Computed values

Formula	Space group	System	Functional	Remark	Result
orthorhombic Au2 La2 Ni3 Pd2	Fmm2	-	r2SCAN meta-GGA	-	ΔHf -0.53 eV/atom
orthorhombic S1 Se2 Y2	Cmcm	neutral point defect Vac_Y (6-fold site), 30-atom supercell	r2SCAN meta-GGA	doubtful: the cell, or its vacuum, may be too small for this result	average outward breathing displacement of the defect's nearest neighbours 0.250 Å; maximum host-atom displacement Δr_max 0.453 Å
cubic Cr1 Ir1 Mn1 Si1	F4̄3m	-	PBEsol+SOC	doubtful	density of states within about 0.2 eV of the Fermi energy 0.294 states/eV per atom; maximum local spin moment 2.795 Bohr magnetons; maximum on-site orbital magnetic moment (absolute value) 0.050 Bohr magnetons
Mn	P63/mmc	Ni substituting for Mn (site 1 of 2), 16.7% Ni	r2SCAN meta-GGA	-	length of lattice vector a 2.447 Å; cell parameter along the c axis 12.05 Å; average distance from the dopant site to its 12 nearest neighbors 2.469 Å; relative variation of the volume per atom -0.136 %
monoclinic Pt2 Se5 Te1 Zr1	Cm	ultrathin sheet, 3 monolayers	rVV10	doubtful	conduction-band effective mass 0.61 m0
trigonal Al2 Si2 Yb1	P3̄m1	(112̄0) surface, film thickness 12.4 Å	HSE06 hybrid DFT	-	work function 3.84 eV
MnAt2	C2/m	neutral At vacancy, 36-atom cell	HSE06 hybrid DFT	-	maximum local spin moment 4.563 Bohr magnetons
cobaltic chloride	-	ultrathin sheet	r2SCAN meta-GGA	-	IP 7.21 eV